Within HSE06+D3(BJ), monoclinic C4H6 (space group #12) is found to have an effective mass of electrons of 0.66 m_0.

Within r2SCAN+D3(BJ), hexagonal InS (space group #194) is found to have an effective mass of electrons of 0.18 m_0. In experiments on InS (orthorhombic, Pnnm), the electron mass is 0.4 m_e.

Al4SiC4 (space group P63mc) (-3% biaxial strain in the (0001) plane, other dimensions held) was studied in r2SCAN meta-GGA, where its effective mass of electrons equals 0.34 m_0.

orthorhombic CAuClSe (space group #63) (-1% biaxial strain in the (010) plane) was studied in HSE06+D3, where its effective mass of electrons equals 0.80 m_0.

Within GGA-PBEsol, Hg3STe2 (space group P1) is found to have an effective mass of electrons of 0.52 m_0.

N-Nb2O5 (+1.5% biaxial strain in the (100) plane) was studied in HSE06 hybrid DFT, where its effective mass of electrons equals 0.66 m_0. In experiments on Nb2O5 (α), the electron mass is 4 m_e (oxygen-deficient, n-type, Seebeck effect).

KAlO2 (space group Pbca) (+0.8% biaxial strain in the (001) plane) was studied in DFT-LDA, where its effective mass of electrons equals 0.43 m_0.

Within r2SCAN meta-GGA, orthorhombic ordered Mg0.6Zn0.4Se0.4Te0.6 (space group #44) is found to have an effective mass of electrons of 0.19 m_0.

GaAlSe3 (space group Cmc21) (-1.2% biaxial strain in the (010) plane) was studied in rev-vdW-DF2, where its effective mass of electrons equals 0.37 m_0.

Within r2SCAN+D4, triclinic C4H4Cl2 (space group #2) is found to have an effective mass of electrons of 1.43 m_0.

tetragonal CH4N2S (space group #113) was studied in DFT-LDA, where its effective mass of electrons equals 1.63 m_0.

Within SCAN+rVV10, LiAlC4N4 (space group P-43m) is found to have an effective mass of electrons of 1.86 m_0.

Within LAK, orthorhombic MgGeS3 (space group #62) (remark: doubtful) is found to have an effective mass of electrons of 0.52 m_0.

SrCdYTaO6 (space group F-43m) was studied in SCAN, where its effective mass of electrons equals 0.85 m_0.

Within r2SCAN meta-GGA, monoclinic Na4GaCl5 (space group #12) (-1% biaxial strain in the (001) plane) is found to have an effective mass of electrons of 1.43 m_0.

tetragonal Rb3TcO4 (space group #121) (+1% uniaxial strain along [100]) was studied in GGA-PBEsol, where its effective mass of electrons equals 1.47 m_0.

triclinic ordered MoOI0.5Cl3.5 (space group #1) (-1.5% biaxial strain in the (100) plane) was studied in rev-vdW-DF2, where its effective mass of electrons equals 1.17 m_0.

Within HSE06 hybrid DFT, tetragonal MgPb4SSe4 (space group #87) (at 6 GPa) is found to have an effective mass of electrons of 0.20 m_0.

C4H4FN3O (space group P21/c) (at 4 GPa) was studied in SCAN, where its effective mass of electrons equals 3.01 m_0.

monoclinic LiNb13O33 (space group #12) (+1.5% shear strain between [100] and [010]) was studied in r2SCAN meta-GGA (remark: doubtful: the cells may differ in a second way, such as a distortion that only some of them made, so their differences needn't come from the stated change), where its effective mass of electrons equals 0.89 m_0.

Within DFT-LDA, ilmenite-type ZnSnO3 (+1% uniaxial strain along [0001]) is found to have an effective mass of electrons of 0.18 m_0.

Within r2SCAN meta-GGA, Sr3TiGeO7 (space group I4mm) is found to have an effective mass of electrons of 0.64 m_0.

tetragonal Zn2SiTe4 (space group #121) was studied in HSE06 hybrid DFT, where its effective mass of electrons equals 0.58 m_0.

Within GGA-PBEsol, trigonal Ce2HfO6 (space group #164) (-2% uniaxial strain along [0001]) (remark: doubtful: the result may have an error that comes from the set-up or the analysis) is found to have an effective mass of electrons of 4.73 m_0.

Within GGA-PBEsol, orthorhombic Mg2CdS2Te (space group #36) (+1.5% biaxial strain in the (001) plane) is found to have an effective mass of electrons of 0.19 m_0.

monoclinic C6H9N3S2 (space group #4) was studied in rVV10, where its effective mass of electrons equals 1.92 m_0.

36H-SiC (space group P3m1) (+2.25% shear strain between [0001] and [11-20]) was studied in GFN1-xTB (tight binding) (remark: doubtful), where its effective mass of electrons equals 0.75 m_0. Experimentally, unstrained SiC (α, wurtzite, P63mc) has an electron mass of 0.6 m_e.

Within DFT-LDA, fcc Ar (+1.6% biaxial strain in the (111) plane, other dimensions held) is found to have an effective mass of electrons of 0.51 m_0. Experiment gives unstrained Ar (solid, Fm-3m) an electron mass of 0.5 m_e (from Wannier series of Xe impurity, impurity exciton spectra).

Within GGA-PBEsol, trigonal KAg3CdC6N6 (space group #149) (+1% biaxial strain in the (0001) plane) is found to have an effective mass of electrons of 0.52 m_0.

Within GGA-PBEsol, orthorhombic MgB4 (space group #62) (+1.2% biaxial strain in the (001) plane) (remark: doubtful: the gap is so narrow that the bands may be inverted) is found to have an effective mass of electrons of 0.45 m_0.

Within r2SCAN meta-GGA, 2H delafossite AgAlO2 is found to have an effective mass of electrons of 0.52 m_0.

Within N12, pyrite PtN2 (-0.5% biaxial strain in the (111) plane) is found to have an effective mass of electrons of 0.65 m_0.